{"compound": "MgHg4Zn2Se7", "space_group": "Imm2", "method": "PBEsol", "formation energy from the elements [eV atom⁻¹]": -0.46}
{"compound": "tetragonal VBBiO", "space_group": "P4/nmm, no. 129", "method": "PBEsol", "formation energy from the elements [eV atom⁻¹]": -0.16}
{"compound": "trigonal RhLiRbF6", "space_group": "P312, no. 149", "method": "LDA", "formation energy from the elements [eV atom⁻¹]": -2.34}
{"compound": "trigonal CaBa2S3", "space_group": "P-3m1, no. 164", "method": "SevenNet-0 (machine-learned potential)", "formation energy from the elements [eV atom⁻¹]": -2.10}
{"compound": "tetragonal HfMoTiO9", "space_group": "P4mm, no. 99", "method": "r²SCAN", "formation energy from the elements [eV atom⁻¹]": -1.94}
{"compound": "rhombohedral CdPb3S2Se2", "space_group": "R-3m, no. 166", "method": "PBEsol", "formation energy from the elements [eV atom⁻¹]": -0.52}
{"compound": "orthorhombic In2Sc3N5", "space_group": "Immm, no. 71", "method": "SevenNet-0 (machine-learned potential)", "formation energy from the elements [eV atom⁻¹]": -1.08}
{"compound": "cubic MoMgF6", "space_group": "Fm-3m, no. 225", "method": "PBEsol", "formation energy from the elements [eV atom⁻¹]": -2.85}